First-principles data

| Crystal | System | Method | min. Cu-Cu bond distance [Å] | Largest bonded Cu–Cu distance [Å] | Substrate–adsorbate bond distance d(Cu–N) [Å] |
|---|---|---|---|---|---|
| bare (111)-oriented copper surface | surface Cu atom (bonded to 9 Cu, and to N of the adsorbate; 0.1 Å above the adsorbate-free surface's top heavy atom; one of 2 alike) beside intact adsorbed NF2, θ = 1.14 nm⁻² | r2SCAN+rVV10 | 2.48 | 2.64 | 1.95 |